We ran HSE06 ΔSCF on r2SCAN geometries on a defect pair of As substituting for N and Be substituting for Ga in GaN (charge +1, atom: Be with 3 N at 1.68 to 1.74 Å and 1 As at 2.21 Å, part of the defect) (remark: such values missed their lab check, which had only other elements) and found that its Be 1s XPS chemical shift vs. Be on the Ga site (q = -1) is 0.88 eV.

When a defect pair of Be substituting for B and Si substituting for B in hexagonal BN (at the measured lattice, charge 0, atom: Be with 3 N at 1.54 to 1.56 Å, part of the defect) is calculated with HSE06 ΔSCF on r2SCAN geometries (remark: such values missed their lab check, which had only other elements), the Be 1s XPS chemical shift vs. Be on the B site (q = -1) is 1.21 eV.

We ran HSE06 ΔSCF on r2SCAN geometries on a defect pair of Be substituting for Al and Ga substituting for Al in AlN (charge -1, atom: Be with 4 N at 1.82 to 1.84 Å, part of the defect) (remark: such values missed their lab check, which had only other elements) and found that its Be 1s XPS chemical shift vs. Be on the Al site (q = -1) is -0.03 eV.

When Be on C's site next to Be on C's site in C (space group Fd-3m) (charge -2, atom: Be with 3 C at 1.60 Å and 1 Be at 2.00 Å, part of the defect) is calculated with HSE06 ΔSCF on r2SCAN geometries (remark: such values missed their lab check, which had only other elements; one k-point can split like atoms by about 0.3 eV), the Be 1s XPS chemical shift vs. Be on the C site (q = -2) is 2.28 eV.